compound  symmetry  case  theory  remark  result
monoclinic HfO2  P21/c  Al on Hf's site next to interstitial Cu, charge +3, spin 1/2, about C1 symmetry, nucleus: Hf with 7 O at 2.02 to 2.21 Å, 2.18 Å from the atom with the most spin  r²SCAN on HSE06 geometries  -  net spin on the atom (in its Voronoi cell) -0.011 electrons
diamond cubic Si  Fd-3m  Bi on Si's site next to Zn on Si's site, charge 0, spin 1/2, about Cs symmetry, nucleus: Si with 4 Si at 2.35 to 2.36 Å, 6.05 Å from the atom with the most spin, mean of 2 alike  PBEsol on HSE06 geometries  probably depends on the cell's size  net spin on the atom (in its Voronoi cell) 0.022 electrons
cubic diamond (C)  -  substitutional W, charge -1, spin 1/2, about D2d symmetry, nucleus: W with 12 C at 1.86 to 2.60 Å, part of the defect and with the most spin  DD-PBE0 on HSE06 geometries  -  net spin on the atom (in its Voronoi cell) 0.643 electrons
GaN  -  substitutional Fe impurity at the Ga site next to a substitutional Zn impurity at the Ga site, charge 0, spin 2, about C1 symmetry, nucleus: Fe with 4 N at 1.87 to 1.95 Å, part of the defect and with the most spin  DD-PBE0 on HSE06 geometries  -  net spin on the atom (in its Voronoi cell) 3.700 electrons
cubic Y2O3  Ia-3, #206  substitutional Cu impurity at the Y site, charge -1, spin 1/2, on the Y site with 6 O at a mean 2.28 Å, about C1 symmetry, nucleus: Y with 6 O at 2.24 to 2.37 Å, 3.33 Å from the atom with the most spin  PBEsol on HSE06 geometries  -  net spin on the atom (in its Voronoi cell) -0.001 electrons
ordered Hf0.5Zr0.5O2  Pc, #7  substitutional La impurity at the Hf site next to a substitutional Ta impurity at the Hf site, polar orthorhombic phase, Hf and Zr in alternate (001) planes, charge -1, spin 1/2, about C1 symmetry, nucleus: Zr with 7 O at 2.04 to 2.26 Å, 3.45 Å from the atom with the most spin  HSE  -  net spin on the atom (in its Voronoi cell) 0.010 electrons; net s spin on the atom (in its PAW sphere) 0.002 electrons; net d spin on the atom (in its PAW sphere) 0.008 electrons
4H-SiC  -  substitutional Sc impurity at the Si site next to an O interstitial, 4H polytype, charge +1, spin 1, on the quasi-cubic site of Si, about C1 symmetry, nucleus: Si with 1 O at 1.68 Å and 3 C at 1.84 to 1.86 Å, 2.63 Å from the atom with the most spin  HSE  the ground state is unsure  net spin on the atom (in its Voronoi cell) 0.013 electrons; net s spin on the atom (in its PAW sphere) 0.004 electrons; net p spin on the atom (in its PAW sphere) 0.009 electrons; net d spin on the atom (in its PAW sphere) 0.004 electrons
beta-Ga2O3  C2/m, #12  substitutional Li impurity at the Ga site next to a Li interstitial, charge 0, spin 1/2, on the Ga site with 4 O at a mean 1.84 Å, about C1 symmetry, nucleus: Ga with 4 O at 1.82 to 1.87 Å, 3.26 Å from the atom with the most spin  PBEsol on HSE06 geometries  a lower, rearranged state exists  net spin on the atom (in its Voronoi cell) -0.001 electrons
tetragonal SrTiO3  -  substitutional Os impurity at the Ti site, charge -1, spin 1/2, about C4h symmetry, nucleus: Ti with 6 O at 1.90 to 1.99 Å, 3.89 Å from the atom with the most spin, mean of 4 alike  HSE  some of the distortion may be the host's own  net spin on the atom (in its Voronoi cell) 0.004 electrons; net d spin on the atom (in its PAW sphere) 0.004 electrons
Ge  -  lattice vacancy next to a F interstitial, at the measured lattice, charge -1, spin 1, about Cs symmetry, nucleus: Ge with 3 Ge at 2.47 to 2.53 Å, 3.36 Å from the atom with the most spin  HSE  the ground state is unsure; probably depends on the cell's size  net spin on the atom (in its Voronoi cell) 0.169 electrons; net s spin on the atom (in its PAW sphere) 0.070 electrons; net p spin on the atom (in its PAW sphere) 0.047 electrons; net d spin on the atom (in its PAW sphere) 0.002 electrons
monoclinic ZrO2  P21/c  La on Zr's site next to Ta on Zr's site, charge -1, spin 1/2, about C1 symmetry, nucleus: O with 3 Zr at 2.09 to 2.36 Å, 1 Ta at 2.23 Å and 1 O at 2.39 Å, 2.23 Å from the atom with the most spin  r²SCAN on HSE06 geometries  -  net spin on the atom (in its Voronoi cell) 0.033 electrons
cassiterite (SnO2)  -  substitutional F impurity at the O site next to a substitutional In impurity at the Sn site, charge +1, spin 1/2, about Cs symmetry, nucleus: Sn with 5 O at 2.00 to 2.06 Å and 1 F at 2.17 Å, 3.91 Å from the atom with the most spin  PBEsol on HSE06 geometries  -  net spin on the atom (in its Voronoi cell) -0.001 electrons
anatase TiO2  I41/amd  Co on Ti's site, charge +1, spin 1, about Cs symmetry, nucleus: Ti with 6 O at 1.94 to 2.00 Å, 3.01 Å from the atom with the most spin  DD-PBE0 on HSE06 geometries  a lower, rearranged state exists  net spin on the atom (in its Voronoi cell) 0.002 electrons
hexagonal La2O3  P-3m1  Zn on La's site, charge +1, spin 1, about Cs symmetry, nucleus: La with 7 O at 2.34 to 2.79 Å, 2.79 Å from the atom with the most spin, mean of 2 alike  DD-PBE0 on HSE06 geometries  a lower, rearranged state exists  net spin on the atom (in its Voronoi cell) -0.005 electrons
GaAs  -  substitutional Pd impurity at the Ga site, charge -1, spin 1, about C3v symmetry, nucleus: Ga with 4 As at 2.42 to 2.46 Å, 4.09 Å from the atom with the most spin, mean of 3 alike  PBEsol on HSE06 geometries  the ground state is unsure; sensitive to the k-mesh  net spin on the atom (in its Voronoi cell) 0.006 electrons
alpha-Al2O3  R-3c  Hf on Al's site next to a vacancy of Al, charge -3, spin 1/2, about C1 symmetry, nucleus: Al with 6 O at 1.81 to 2.03 Å, 3.57 Å from the atom with the most spin  PBEsol on HSE06 geometries  -  net spin on the atom (in its Voronoi cell) 0.007 electrons